* Tl$_5$F$_3$Br$_2$ (010) (C2/m), 6.4 Å thick layer: PET-MAD-S 1.6 (machine-learned potential) specific surface energy 0.15 J/m^2
* KHBr$_2$ (11$\bar{2}$0) (P6$_3$/mmc), 10.2 Å thick layer: vdW-DF-cx (remark: doubtful: it includes the strain energy of another functional's geometry) specific surface energy 0.17 J/m^2
* TiTaO4 (P2/c), (001) surface, 7.5 Å film: r2SCAN specific surface energy 1.60 J/m^2
* TiZr$_2$Mg (110) (P4/mmm), 4.3 Å thick layer: MACE-MPA-0 (machine-learned potential) specific surface energy 1.26 J/m^2
* BiLa$_2$Te (11$\bar{2}$0) (R$\bar{3}$m), 9.2 Å thick layer: r2SCAN+D4 specific surface energy 0.94 J/m^2
* Ag$_3$NiHf$_2$ (110) (P4mm), 4.8 Å thick layer: PBEsol specific surface energy 1.53 J/m^2
* GaNiRhMn (110) (F$\bar{4}$3m), 4.2 Å thick layer: r2SCAN+rVV10 (remark: doubtful: it includes the strain energy of another functional's geometry) specific surface energy 2.02 J/m^2
* InNi$_2$La (11$\bar{2}$0) (P6$_3$/mmc), 11.0 Å thick layer: r2SCAN specific surface energy 1.18 J/m^2
* Sc$_2$SbTe (11$\bar{2}$0) (R3m), 8.1 Å thick layer: HSEsol (remark: doubtful: it includes the strain energy of another functional's geometry) specific surface energy 0.89 J/m^2
* WSTe (001) (F$\bar{4}$3m), 10.2 Å thick layer: r2SCAN+D3(BJ) specific surface energy 0.64 J/m^2
* Sc$_3$GeTe$_2$ (010) (C2/c), 6.0 Å thick layer: r2SCAN specific surface energy 1.40 J/m^2
* PdNa$_2$H$_4$ (100) (I4/mmm), 13.1 Å thick layer: PBEsol specific surface energy 0.35 J/m^2
* Zn$_2$CdS$_2$Se (10$\bar{1}$0) (P6$_3$mc), 3.4 Å thick layer: SevenNet-l3i5 (machine-learned potential) specific surface energy 0.23 J/m^2
* Cs4RhO4 (I4/m), (100) surface, 17.2 Å film: WC (remark: not the ground state; doubtful: it includes the strain energy of another functional's geometry) specific surface energy 0.40 J/m^2
* CuAu$_2$Ta (110) (P4/mmm), 8.2 Å thick layer: r2SCAN+SOC (remark: doubtful: it includes the strain energy of another functional's geometry) specific surface energy 1.71 J/m^2
* CuAgAuPd (110) (P4mm), 4.0 Å thick layer: PBEsol specific surface energy 1.47 J/m^2